* VHfSiGe (Pmm2, #25), same cell size and shape as TiVSiGe: PBEsol N(E) within ~0.2 eV of E_F 0.595 states/eV per atom
* MnI₂ (P3̄m1, #164), under an applied pressure of 2 GPa: rev-vdW-DF2 (remark: not the ground state) ΔV/V -7.697 %
* NbSbCl (R3m, #160): LDA E_form -0.76 eV/atom
* Zn₃Mn (Pm3̄m, #221): SCAN (remark: not the ground state) N(E) within ~0.2 eV of E_F 0.464 states/eV per atom, mean Fermi speed 6.564 10⁵ m/s, spin polarization near E_F -40.33 %, max. atomic spin moment m_s 3.349 μB [experiment: Zn3Mn (α): ordered moment = 2.5 μB (for Mn, neutron diffraction)]
* AlGa₂YN₄ (Pm, #6), (001)-plane biaxial strain: -1.6%: PET-OMAD-S (machine-learned potential) average volume per atom 12.3 Å³ per atom
* MnCdAsCl (P6̄m2, #187): PBE+D3(BJ) max. atomic spin moment m_s 4.281 μB
* ordered Al₀.₂₅In₀.₇₅Sb (P4̄3m, #215): PBE theoretical density 5.118 g/cm³, avg. NN distance r_NN 2.778 angstrom, a 6.531 angstrom, ⟨d_NN⟩ (Sb site, 4-fold coordination) 2.829 angstrom
* CdMgSc₆C₂ (Fm3̄m, #225): optB88-vdW theoretical bandgap 0.00 eV
* FeCrBr₆, isolated sheet, +1.6% in-plane biaxial strain: HSE06 (remark: not the ground state) max. atomic spin moment m_s 4.032 μB
* InGaSe2 (I222): r2SCAN theoretical bandgap 0.28 eV
* BaPbHf2O6 (P4/mmm), at 10 GPa: r2SCAN theoretical bandgap 4.18 eV
* Sn₂CGe (R3m, #160): PET-OMAD-S (machine-learned potential) average volume per atom 21.6 Å³ per atom